First-principles data

| Formula | Functional | Result |
|---|---|---|
| Al(CH3CH(CH2)CH3)Cp adsorbed on Al/Cu-terminated θ-CuAl2(101) | rev-vdW-DF2 | closest Al(ads)–Cu(surf) contact 2.34 Å; nearest-neighbor distance from adsorbate Al to surface Al 3.03 Å; closest C(ads)–Al(surf) contact 2.38 Å; d_max(Al-C) within the adsorbate 2.39 Å; maximum C–C bond distance in the adsorbate 1.54 Å |
| Al(CH3CH(CH2)CH3)2Cl adsorbed on Al/Cu-terminated η2-CuAl(001) (axes b < c < a) | rev-vdW-DF2 | closest Al(ads)–Cu(surf) contact 2.49 Å; nearest-neighbor distance from adsorbate Al to surface Al 3.10 Å; closest Cl(ads)–Al(surf) contact 2.33 Å; Al-C bond length of the adsorbed species 2.00 Å; d_C–C of the adsorbed species 1.53 Å; Al-Cl bond length of the adsorbed species 2.41 Å |